Simulation summary

## tetragonal AlMn$_3$Cr$_2$ (space group P4/mmm)
PET-OMat-S (machine-learned potential) results
formation energy: -0.15 eV per atom

## monoclinic Sn$_2$NbS$_6$ (space group C2/m)
r²SCAN+D3(BJ) results
formation energy: -0.76 eV per atom

## Sc3Te2S2 (space group C2/m)
MS-PBEl results
remark: doubtful: it includes the strain energy of another functional's geometry
formation energy: -1.60 eV per atom

## Hf8Al3GaN4 (space group R-3m)
PET-OMat-S (machine-learned potential) results
formation energy: -1.07 eV per atom

## tetragonal Ni$_2$PtFe$_3$ (space group P4/mmm)
LDA results
remark: doubtful: it includes the strain energy of another functional's geometry
formation energy: -0.01 eV per atom

## hexagonal AlInLa (space group P$\bar{6}$m2)
vdW-DF3-opt1 results
remark: doubtful: it includes the strain energy of another functional's geometry
formation energy: -0.50 eV per atom

## monoclinic Nb$_2$CuSe$_6$ (space group C2/m)
PET-OMat-S (machine-learned potential) results
remark: doubtful: it includes the strain energy of another functional's geometry
formation energy: -0.59 eV per atom

## trigonal Cd$_6$K$_3$Rb$_3$As$_5$P (space group P31m)
r²SCAN results
formation energy: -0.52 eV per atom